{"compound": "CeBr3Cl", "space_group": "C2/m", "method": "r2SCAN+rVV10", "calculated band gap [eV]": 1.01}
{"compound": "NH4Ti(C2O4)2·2H2O", "space_group": "P6_422", "method": "HSE06", "calculated band gap [eV]": 2.83}
{"compound": "K2Hf(PO4)2", "space_group": "P-3", "method": "HSE06", "calculated band gap [eV]": 6.79}
{"compound": "HfTi2S6", "space_group": "P-31m", "method": "HSE06", "calculated band gap [eV]": 1.05}
{"compound": "Na5Np3O12", "space_group": "P-62m", "method": "r2SCAN", "calculated band gap [eV]": 0.00}
{"compound": "ZrSn(BO3)2", "space_group": "R-3", "method": "r2SCAN", "calculated band gap [eV]": 3.76}
{"compound": "SrSmCuS3", "space_group": "Pnma", "method": "HSE06", "remark": "4f levels left out", "calculated band gap [eV]": 2.15}
{"compound": "RbNaHfBr6", "space_group": "P-31c", "method": "HSE06", "calculated band gap [eV]": 4.70}
{"compound": "NaLiPdO2", "space_group": "Imm2", "method": "HSE06", "calculated band gap [eV]": 3.15}
{"compound": "C11H9FN2O3", "space_group": "P-1", "method": "HSE06", "calculated band gap [eV]": 4.42}
{"compound": "BaPaAs2", "space_group": "R-3m", "method": "HSE06", "calculated band gap [eV]": 0.44}
{"compound": "HgIn2HfBr6", "space_group": "P1", "method": "r2SCAN+rVV10", "calculated band gap [eV]": 1.53}
{"compound": "NaPr(SeO4)2", "space_group": "P-1", "method": "GW (G₀W₀@r2SCAN)", "remark": "4f levels left out", "calculated band gap [eV]": 7.09}
{"compound": "A-site-ordered perovskite BaLaCo2O6", "space_group": "P4/mmm", "method": "HSE06", "calculated band gap [eV]": 0.00}
{"compound": "antiperovskite Li3HSe", "method": "HSE06", "calculated band gap [eV]": 4.42}
{"compound": "C3H3N5O4", "space_group": "P2_1/c", "method": "r2SCAN+rVV10", "calculated band gap [eV]": 3.21}
{"compound": "titanium(IV) oxide", "space_group": "I4/mmm", "expt.": "TiO2 (phase not stated): band gap = 3.2 eV", "method": "HSE06", "calculated band gap [eV]": 3.11}
{"compound": "C21H30AuF6Sb", "space_group": "R3", "method": "HSE06", "calculated band gap [eV]": 4.70}
{"compound": "Fr3Mn2Br7", "space_group": "I4/mmm", "method": "HSE06", "calculated band gap [eV]": 4.34}
{"compound": "YScHf2P4", "space_group": "P2/m", "method": "r2SCAN", "calculated band gap [eV]": 0.00}
{"compound": "KBrCl3", "space_group": "P1", "method": "HSE06", "calculated band gap [eV]": 3.60}
{"compound": "Ba6Cu2Zn", "space_group": "Immm", "method": "r2SCAN", "calculated band gap [eV]": 0.00}
{"compound": "Hf6N", "space_group": "P-31m", "method": "r2SCAN", "calculated band gap [eV]": 0.00}
{"compound": "sodium octafluoroprotactinate", "space_group": "Pm-3m", "method": "HSE06", "calculated band gap [eV]": 6.62}
{"compound": "Sb2TeSe5", "space_group": "Cmcm", "method": "r2SCAN+rVV10", "calculated band gap [eV]": 0.00}
{"compound": "Zn2FeRh3O8", "space_group": "R-3m", "method": "HSE06", "calculated band gap [eV]": 2.63}
{"compound": "silicon(IV) oxide", "space_group": "Ibam", "expt.": "SiO2 (phase not stated): band gap = 9.0 eV (300 K)", "method": "HSE06", "calculated band gap [eV]": 7.62}
{"compound": "Ag3CuF8", "space_group": "C222", "method": "HSE06", "calculated band gap [eV]": 1.17}
{"compound": "Sr3CoNbO7", "space_group": "Aea2", "method": "HSE06", "calculated band gap [eV]": 1.76}
{"compound": "MoOF3", "space_group": "Cm", "method": "HSE06", "calculated band gap [eV]": 1.63}
{"compound": "Li2CuP4O12", "space_group": "P-1", "method": "HSE06", "calculated band gap [eV]": 4.36}
{"compound": "TaVRu2Sb2", "space_group": "Pm", "method": "HSE06", "calculated band gap [eV]": 1.14}